Simulation summary

According to r2SCAN meta-GGA, a Zn atom (bonded to 4 O; 2.75 Å from the defect) at interstitial H (charge +1; as a hydroxyl; nearest metals Ga at 2.5 Å, Zn at 2.7 Å, Zn at 2.7 Å, In at 2.8 Å and Zn at 2.8 Å) in a-InGaZnO₄ cooled at a rate of 3 × 10¹² K/s (remark: not checked against measurements; a learned potential made the glass; without the cell's charged background, about 0.2 eV higher per unit of positive charge; with the core hole its sign may differ) has an initial-state ΔBE(Zn 1s) vs. the Zn mean in the defect-free film of 0.18 eV and a Zn 1s binding energy shift without final-state effects, relative to the same atom in the absence of the defect of 0.08 eV. At the r2SCAN meta-GGA level, a Zn atom (bonded to 4 O; 3.00 Å from the defect) at interstitial H (charge -1; as a hydroxyl; nearest metals Zn at 2.5 Å, Zn at 2.5 Å, Zn at 2.6 Å, Zn at 2.8 Å and Zn at 3.0 Å) in a-In–Ga–Zn–O with cation ratio In:Ga:Zn = 1:3:6 (remark: not checked against measurements; a learned potential made the glass; it may ionize in a larger cell; metals trap two of the electrons, and in HSE06 such forms are almost never as stable as charge +1; without the cell's charged background, about 0.2 eV higher per unit of positive charge; with the core hole its sign may differ) shows an initial-state ΔBE(Zn 1s) vs. the Zn mean in the defect-free film of -0.26 eV and a Zn 1s binding energy shift without final-state effects, relative to the same atom in the absence of the defect of -0.19 eV.